Simulation summary

We ran TM on a neutral indium antisite on the nitrogen site in cubic Mg<sub>6</sub>In<sub>2</sub>N [Fm-3m] (72-atom cell, μ<sub>i</sub> = μ<sub>i</sub>(pure element)) (remark: doubtful: it includes the strain energy of another functional's geometry) and found that its defect formation enthalpy ΔH<sub>f</sub> is 3.5 eV.
We ran DFT-PBEsol on a neutral nitrogen vacancy in tetragonal gallium nitride (GaN) [P4<sub>2</sub>/mnm] (32-atom supercell, Ga-rich conditions) and found that its defect formation enthalpy ΔH<sub>f</sub> is 2.7 eV.
We ran DFT-HSE06 on a neutral hydrogen interstitial in monoclinic CsNbP<sub>2</sub>O<sub>8</sub> [C2/m] (36-atom cell, μ<sub>i</sub> = μ<sub>i</sub>(pure element)) (remark: doubtful: it includes the strain energy of another functional's geometry) and found that its defect formation enthalpy ΔH<sub>f</sub> is 0.8 eV.
We ran DFT-HSE06 on a neutral calcium vacancy in hexagonal tricalcium silicate (Ca<sub>3</sub>SiO<sub>5</sub>) [P6<sub>3</sub>mc] (36-atom cell, μ<sub>i</sub> = μ<sub>i</sub>(pure element)) and found that its defect formation enthalpy ΔH<sub>f</sub> is 7.9 eV.
When a neutral arsenic antisite on the gallium site (site 1 of 5) in triclinic ordered Ga<sub>0.625</sub>Al<sub>0.375</sub>As [P1] (32-atom cell, μ<sub>i</sub> = μ<sub>i</sub>(pure element)) is calculated with PET-OMat-S (machine-learned potential), the defect formation enthalpy ΔH<sub>f</sub> is 1.8 eV.
We ran r2SCAN+SOC on a neutral palladium antisite on the iridium site in tetragonal IrPd<sub>3</sub> [I4/mmm] (32-atom supercell, Ir-rich conditions) (remark: doubtful: it includes the strain energy of another functional's geometry) and found that its defect formation enthalpy ΔH<sub>f</sub> is -0.8 eV.
We ran revTPSS on a neutral gallium vacancy (site 6 of 6) in triclinic Ga<sub>6</sub>PAs<sub>2</sub>Sb<sub>3</sub> [P1] (24-atom cell, μ<sub>i</sub> = μ<sub>i</sub>(pure element)) (remark: doubtful: it includes the strain energy of another functional's geometry) and found that its defect formation enthalpy ΔH<sub>f</sub> is 2.1 eV.
When a neutral boron interstitial in orthorhombic Pd<sub>3</sub>Pb<sub>2</sub>Te<sub>2</sub> [Pmmn] (28-atom cell, μ<sub>i</sub> = μ<sub>i</sub>(pure element)) is calculated with DFT-HSE06 (remark: doubtful: it includes the strain energy of another functional's geometry), the defect formation enthalpy ΔH<sub>f</sub> is 1.9 eV.
When a neutral arsenic antisite on the selenium site (site 1 of 2) in monoclinic Y<sub>4</sub>SbAsSe<sub>2</sub> [P2/m] (32-atom cell, μ<sub>i</sub> = μ<sub>i</sub>(pure element)) is calculated with DFT-PBEsol, the defect formation enthalpy ΔH<sub>f</sub> is 0.6 eV.
When a neutral gold antisite on the gallium site (site 3 of 3) in tetragonal Y<sub>2</sub>Au<sub>3</sub>AgGa<sub>4</sub> [P-4m2] (30-atom cell, μ<sub>i</sub> = μ<sub>i</sub>(pure element)) is calculated with r2SCAN+SOC (remark: doubtful: it includes the strain energy of another functional's geometry), the defect formation enthalpy ΔH<sub>f</sub> is 0.7 eV.
When a neutral Ti vacancy in Ti2ZnAl [P4/mmm] (32-atom cell, from the pure elements) is calculated with MACE-MPA-0 (machine-learned potential), the defect formation enthalpy ΔH<sub>f</sub> is 2.0 eV.
We ran AM05 on a neutral aluminum vacancy in trigonal Hf<sub>3</sub>CrAl<sub>3</sub>Ge<sub>2</sub> [P31m] (27-atom cell, μ<sub>i</sub> = μ<sub>i</sub>(pure element)) (remark: doubtful: it includes the strain energy of another functional's geometry) and found that its defect formation enthalpy ΔH<sub>f</sub> is 2.3 eV.
When a neutral beryllium vacancy (10-fold site) in rhombohedral Be<sub>17</sub>Hf<sub>2</sub> [R-3m] (38-atom supercell, Be-rich conditions) is calculated with r2SCAN+SOC, the defect formation enthalpy ΔH<sub>f</sub> is 2.1 eV.
We ran DFT-PBEsol on a neutral H vacancy (site 1 of 2) in NaAcFeH6 [P3m1] (27-atom cell, from the pure elements) and found that its defect formation enthalpy ΔH<sub>f</sub> is 1.4 eV.
We ran MACE-MPA-0 (machine-learned potential) on a neutral scandium vacancy (site 3 of 5) in tetragonal MgSc<sub>14</sub>Hf [P4/mmm] (32-atom cell, μ<sub>i</sub> = μ<sub>i</sub>(pure element)) and found that its defect formation enthalpy ΔH<sub>f</sub> is 1.7 eV.
When a neutral Li interstitial in MgPb6S7 [P-1] (28-atom cell, from the pure elements) is calculated with MACE-MPA-0 (machine-learned potential), the defect formation enthalpy ΔH<sub>f</sub> is -0.6 eV.
When a neutral silver vacancy in monoclinic AgGeTaO<sub>5</sub> [C2/c] (32-atom cell, μ<sub>i</sub> = μ<sub>i</sub>(pure element)) is calculated with r2SCAN+rVV10, the defect formation enthalpy ΔH<sub>f</sub> is 1.0 eV.
We ran DFT (LDA) on a neutral titanium vacancy (site 3 of 4) in orthorhombic Ti<sub>5</sub>VC<sub>3</sub> [Cmmm] (36-atom cell, μ<sub>i</sub> = μ<sub>i</sub>(pure element)) (remark: doubtful: it includes the strain energy of another functional's geometry) and found that its defect formation enthalpy ΔH<sub>f</sub> is 5.3 eV.
We ran DFT-HSE06 on a neutral silicon antisite on the carbon site (site 2 of 3) in trigonal Si<sub>5</sub>C<sub>3</sub> [P3m1] (32-atom supercell, Si-rich conditions) (remark: doubtful: it includes the strain energy of another functional's geometry) and found that its defect formation enthalpy ΔH<sub>f</sub> is 2.2 eV.
We ran DFT-r2SCAN on a neutral Ti vacancy (site 1 of 2) in Ti2VMo5N4 [Pmm2] (24-atom cell, from the pure elements) and found that its defect formation enthalpy ΔH<sub>f</sub> is 3.7 eV.
When a neutral sodium antisite on the thallium site in cubic Fr<sub>2</sub>NaTlCl<sub>6</sub> [Fm-3m] (40-atom cell, μ<sub>i</sub> = μ<sub>i</sub>(pure element)) is calculated with r2SCAN-L (remark: doubtful: it includes the strain energy of another functional's geometry), the defect formation enthalpy ΔH<sub>f</sub> is 1.5 eV.
When a neutral silver antisite on the rhodium site in monoclinic AgRhF<sub>4</sub> [P2<sub>1</sub>/c] (24-atom cell, μ<sub>i</sub> = μ<sub>i</sub>(pure element)) is calculated with DFT-HSE06 (remark: doubtful: it includes the strain energy of another functional's geometry), the defect formation enthalpy ΔH<sub>f</sub> is 3.2 eV.
When a neutral As vacancy (site 3 of 4) in Ga2AlPAs2 [P3m1] (48-atom cell, from the pure elements) is calculated with PET-OMat-S (machine-learned potential), the defect formation enthalpy ΔH<sub>f</sub> is 3.6 eV.
When a neutral titanium vacancy (16-fold site) in rhombohedral Ti<sub>4</sub>V<sub>9</sub> [R-3m] (52-atom supercell, Ti-rich conditions) is calculated with MACE-MPA-0 (machine-learned potential), the defect formation enthalpy ΔH<sub>f</sub> is 3.6 eV.